DFT results

Calculations on an O atom (bonded to 2 Si at 1.61 to 1.67 Å with an angle of 139°; 3.3 Å from the defect's centre; 0.7 Å into the amorphous SiO2 from the Si/SiO2 interface at the channel's upper face) at a Si dangling bond (backed by three Si, a centre of the Pb family) (charge 0; spin moment 1 μB; 0.8 Å into the Si from the Si/SiO2 interface at the channel's upper face) in a stack of (110) silicon with HfO2 over an interlayer of SiO2 with r2SCAN ΔSCF on HSE06 geometries (remark: atoms' shifts narrowly missed their lab check; one small model of the interface; the mean of any spin-split line) yield an O 1s BE shift vs. the same atom without the defect of -0.01 eV. With HSE06 ΔSCF on r2SCAN geometries, we obtain for an O atom (of a hydroxyl; neighbours Zn at 2.03 Å (which has 4 O), Zn at 2.05 Å (4 O), In at 2.47 Å (6 O); H at 0.968 Å; 0.97 Å from the defect) at interstitial H (charge +1; as a hydroxyl; nearest metals Zn at 2.5 Å, Zn at 2.5 Å, In at 2.8 Å, Zn at 3.4 Å and In at 3.5 Å) in InGaZnO4 (amorphous, low density, 5.53 g/cm³) (remark: a learned potential made the glass; without the cell's charged background, about 0.2 eV higher per unit of positive charge) a ΔEB(O 1s) with respect to the pristine-film O average of 1.72 eV. With LAK ΔSCF on r2SCAN geometries, we obtain for an O atom (of a hydroxyl; neighbours Ga at 1.91 Å (which has 4 O), Zn at 2.02 Å (4 O), Zn at 2.21 Å (4 O); H at 1.015 Å; 1.01 Å from the defect) at interstitial H (charge -1; as a hydroxyl; nearest metals Zn at 2.2 Å, Ga at 2.3 Å, Zn at 2.5 Å, Zn at 2.6 Å and Zn at 2.7 Å) in amorphous Ga-Zn-O with Ga:Zn = 1:5 (remark: a learned potential made the glass; metals trap two of the electrons, and in HSE06 such forms are almost never as stable as charge +1; includes a lasting rearrangement of the glass; without the cell's charged background, about 0.2 eV higher per unit of positive charge) a ΔEB(O 1s) with respect to the pristine-film O average of 1.24 eV. Calculations on an O atom (bonded to 1 H at 0.98 Å and 1 Si at 1.60 Å with an angle of 122°; 3.2 Å from the defect's centre; 3.9 Å into the amorphous SiO2 from the interface) at a Si dangling bond (backed by three O) with added NH2 (charge 0; 2.7 Å into the amorphous SiO2 from the interface) in a stack of (001)Si/SiO2 structure with HSE06 ΔSCF (remark: atoms' shifts narrowly missed their lab check; one small model of the interface) yield an O 1s BE shift vs. the same atom without the defect of -0.46 eV. Calculations on an O atom (neighbours Ga at 1.84 Å (which has 4 O), Ga at 2.05 Å (5 O), Zn at 2.07 Å (5 O), In at 2.30 Å (4 O); 2.94 Å from the defect) at interstitial H (charge -1; as H on metal; nearest metals In at 1.7 Å, Ga at 2.9 Å, In at 3.0 Å, In at 3.4 Å and In at 3.4 Å) in amorphous oxide with a metal composition of In:Ga:Zn = 3:1:2 with r2SCAN ΔSCF (remark: not checked against measurements; a learned potential made the glass; usually not the lowest form at this charge; without the cell's charged background, about 0.2 eV higher per unit of positive charge) yield a ΔEB(O 1s) with respect to the pristine-film O average of 0.17 eV. Calculations on interstitial H in MgO (Fm-3m) (charge -1, atom: O with 6 Mg at 1.97 to 2.24 Å, 2.1 Å from the defect) with r2SCAN ΔSCF (remark: such values missed their lab check) yield a binding-energy shift of the O 1s photoemission peak from its position in the defect-free material of -1.29 eV, an initial-state O 1s binding-energy shift with respect to the pristine crystal of -1.20 eV and a final-state relaxation contribution to the O 1s BE shift from the perfect-lattice value of -0.09 eV. Calculations on an O atom (bonded to 1 H at 0.98 Å, 1 Al at 1.92 Å and 1 Zn at 2.07 Å; bonded to the added H; 0.1 Å into the amorphous InGaZn4O7 from the interface) at C on O's site with added H (charge +4; spin moment 1 μB; 1.6 Å into the amorphous InGaZn4O7 from the interface) in a stack of amorphous InGaZn4O7 capped with amorphous Al2O3 with PBEsol ΔSCF on HSE06 geometries (remark: atoms' shifts narrowly missed their lab check; one small model of the interface; the mean of any spin-split line; includes a wider rearrangement of the stack; a lower structure may be missing) yield an O 1s BE shift vs. the same atom without the defect of 1.95 eV. With HSE06 ΔSCF, we obtain for an O atom (bonded to 1 H at 1.02 Å and 2 Al at 1.75 to 1.81 Å; bonded to the added H; 3.6 Å into the amorphous Al2O3 from the interface) at interstitial H (charge +1; 4.1 Å into the amorphous Al2O3 from the interface) in a stack of amorphous In3GaZn2O8 capped with amorphous Al2O3 (remark: atoms' shifts narrowly missed their lab check; one small model of the interface; includes a wider rearrangement of the stack; includes this model's interface dipole) an O 1s XPS peak shift toward higher binding energy from the average position inside the amorphous In3GaZn2O8 before the defect is introduced of 2.27 eV. Calculations on an O atom (neighbours Zn at 1.94 Å (which has 3 O), In at 2.13 Å (4 O), In at 2.16 Å (5 O), In at 2.37 Å (5 O); 2.38 Å from the defect) at an O vacancy holding one H (charge +1; as H on metal; the missing O was bonded to 3 In and 1 Zn; nearest metals Zn at 1.8 Å, In at 2.2 Å, In at 2.4 Å, In at 2.6 Å and In at 3.2 Å) in amorphous oxide with a metal composition of In:Ga:Zn = 2:1:2 with LAK ΔSCF on r2SCAN geometries (remark: not checked against measurements; a learned potential made the glass; without the cell's charged background, about 0.2 eV higher per unit of positive charge) yield a ΔEB(O 1s) with respect to the pristine-film O average of 0.10 eV. With PBEsol ΔSCF on HSE06 geometries, we obtain for an O atom (bonded to 2 Si at 1.61 to 1.62 Å with an angle of 150°; 2.3 Å from the defect's centre; 6.5 Å into the amorphous SiO2 from the interface) at an O vacancy (charge +1; spin moment 1 μB; 5.9 Å into the amorphous SiO2 from the interface) in a stack of amorphous SiO2 capped with amorphous Al2O3 (remark: atoms' shifts narrowly missed their lab check; one small model of the interface; the mean of any spin-split line; includes this model's interface dipole) an O 1s XPS peak shift toward higher binding energy from the average position inside the amorphous Al2O3 before the defect is introduced of 1.39 eV. Calculations on an O atom (in C3H9HfO3; bonded to C and Hf; one of 3 alike) of the adsorbed product of the step Si-H* + Hf(OMe)4 → Si-Hf(OMe)3* + MeOH on Si(100)-(2×1):H with H–Si–Si–H dimers (adsorbate coverage of 0.85 per nm²) with r2SCAN ΔSCF on r2SCAN+rVV10 geometries (remark: not checked against measurements; the product may have lower forms) yield an O 1s binding energy shift relative to O bonded to C and Hf in gas-phase Hf(OMe)4 of -0.18 eV, an initial-state part of the O 1s shift (relative to O bonded to C and Hf in gaseous Hf(OMe)4) of 1.23 eV and a final-state (screening) part of the O 1s shift (relative to O bonded to C and Hf in gaseous Hf(OMe)4) of -1.41 eV. With HSE06 ΔSCF on r2SCAN geometries, we obtain for a random atom in amorphous oxide with a metal composition of In:Ga:Zn = 2:1:3 (defects: none) (remark: not checked against measurements; a learned potential made the glass) a mean O 1s binding-energy shift of the 4 sites coordinated by 3 In and 1 Zn, referenced to the mean for O in the defect-free film of -0.06 eV, a mean shift in O 1s core-electron binding energy (ΔCEBE) across the 3 sites whose first coordination shell is 1 In, 1 Ga and 2 Zn, measured from the O average in the defect-free film of 0.09 eV, an average Zn 2p binding energy shift of 4 sites with respect to the Zn average in the defect-free film of 0.25 eV, a minimum ΔEB(Zn 2p) over 4 sites, referenced to the mean for Zn in the defect-free film of -0.05 eV, a Zn 2p chemical shift with respect to the average Zn 2p binding energy in the defect-free film, highest of 4 sites of 0.90 eV and a 1σ scatter in ΔEB(Zn 2p) over 4 sites of 0.43 eV. With PBEsol ΔSCF on r2SCAN geometries, we obtain for Sn on Hf's site next to interstitial O in monoclinic HfO2 (P21/c) (charge +2, atom: O with 2 O at 1.46 to 1.51 Å and 2 Hf at 2.26 to 2.60 Å, part of the defect) (remark: such values missed their lab check; less sure, as charge may have moved towards the hole) a ΔEB(O 1s) relative to the perfect-crystal O site average of 5.17 eV. Calculations on an O atom (bonded to H and C, and to Cu of the surface) of intact adsorbed ethylene glycol on bare Cu(111) (coverage 1.14 per nm²) with PBEsol ΔSCF on r2SCAN+rVV10 geometries (remark: not checked against measurements) yield a core-level O 1s binding-energy shift (relative to O bonded to H and C in gaseous glycol, 1.42 Å from its heavy neighbour, after adding the adsorbate-free surface's work function) of -0.95 eV. With PBEsol ΔSCF on r2SCAN+rVV10 geometries, we obtain for an O atom (in C2H4O; bonded to C, and to Si of the surface) of reacted MeCHO (turned into C3H7O (with CH3 from the slab, on Si)) on SiO2 (amorphous, Si-CH3 coverage 4.1 nm⁻²) (adsorbate coverage of 0.69 per nm²) (remark: not checked against measurements; one small patch, and a learned potential made the glass; other products may be lower) a core-level O 1s binding-energy shift (relative to O bonded to C in gaseous MeCHO) of -1.69 eV. Calculations on an O atom (neighbours Ga at 1.92 Å (which has 4 O), Zn at 1.99 Å (4 O), Ga at 2.06 Å (3 O), In at 2.39 Å (6 O); 3.6 Å from the defect) at an O vacancy (charge 0; the missing O was bonded to 3 Ga; nearest metals Ga at 1.6 Å, Ga at 1.8 Å, Ga at 2.4 Å, Zn at 2.7 Å and Ga at 3.5 Å) in amorphous oxide with a metal composition of In:Ga:Zn = 1:2:1 with LAK ΔSCF on r2SCAN geometries (remark: not checked against measurements; a learned potential made the glass) yield a ΔEB(O 1s) with respect to the pristine-film O average of 0.60 eV.